crystal	space group	case	functional	remark	result
a-Ga-Zn-O (cation ratio Ga:Zn = 5:1)	-	O atom (neighbours Ga at 1.84 Å (which has 5 O), Ga at 1.89 Å (3 O), Zn at 1.97 Å (5 O); 3.1 Å from the defect) at an O vacancy holding one H (charge 0; as H on metal; the missing O was bonded to 2 Ga and 1 Zn; nearest metals Ga at 1.9 Å, Ga at 2.0 Å, Zn at 2.3 Å, Ga at 3.2 Å and Ga at 3.3 Å)	DFT (r2SCAN)	not checked against measurements; a learned potential made the glass; it may ionize in a larger cell; this form is never the stable one in HSE06	isotropic ¹⁷O hyperfine coupling -66.0 MHz; principal ¹⁷O hyperfine value (smallest in size) -56.0 MHz; principal ¹⁷O hyperfine value (middle in size) -56.5 MHz; principal ¹⁷O hyperfine value (largest in size) -85.5 MHz
the gas-phase dissociative ionization e⁻ + InBr3(py) → InBr2(py)⁺ + Br + 2 e⁻	-	py: pyridine	B2GP-PLYP-D3(BJ)//ωB97X-D3(BJ)	not checked against measurements	thermochemical threshold energy at 0 K 9.78 eV
cubic Y₂O₃	Ia3̄	Cl-for-O substitution, in its lowest form at each charge	DD-r²SCAN	not checked against measurements	relaxation volume (charge -1, Fermi level at the valence band top) 16.6 Å³; relaxation volume (charge -1, Fermi level at the conduction band bottom) 11.9 Å³
Ru (0001), bare	-	reaction C4H9S* + NH3 → BuSH + NH2* at a full inhibitor layer of butanethiol (bound by BuSH → C4H9S* + ½ H2; 5.7 per nm²), 1.57 nm² cell, gas at 10 Pa	transition-state theory on r²SCAN+rVV10	this method missed its lab check on layers' densities and losses; a higher saddle may lie on the way; includes a rearrangement of the surface; the loss may only thin the layer	log10 of the net rate per site in s⁻¹, ignoring competing reactions (150 °C) -13.9; log10 of the net rate per site in s⁻¹, ignoring competing reactions (250 °C) -10.7; log10 of the net rate per site in s⁻¹, ignoring competing reactions (350 °C) -8.8; log10 of the net rate per site in s⁻¹, ignoring competing reactions (450 °C) -7.5
amorphous Ru45Ta30C25	-	melt-quenched	r²SCAN on PBEsol geometries	a learned potential made the glass	rough share of the projected density of states at the Fermi level (on Ru) 69 %; rough share of the projected density of states at the Fermi level (on Ta) 27 %; rough share of the projected density of states at the Fermi level (on C) 4 %
TS for the gas-phase reaction of HF with Si(OCH₃)(OSiH₃)₃ to give Si(OH)(OSiH₃)₃ and CH₃F	-	singlet path; second reactant: a molecular model of a methoxy group; surface modeled: silica	ωB97X-D3(BJ)	-	C-F distance (forming bond) 2.06 Å; C-F Mayer bond order (forming bond) 0.33
isolated system of one neutral silicon atom and one neutral osmium atom	-	lowest electronic state found, head-on collision, by centre-of-mass energy	scalar-relativistic LDA	not checked against measurements	distance of closest approach (at 300 eV) 0.797 Å; distance of closest approach (at 1000 eV) 0.566 Å; distance of closest approach (at 3000 eV) 0.3971 Å
dissociative ionization channel e⁻ + Si(CF₃)₄ → Si(CF₃)₃⁺ + CF₃ + 2e⁻ (gas phase, rearranged cation)	-	-	ωB97M-V//ωB97X-D3(BJ)	not checked against measurements	thermochemical threshold energy at 0 K 9.88 eV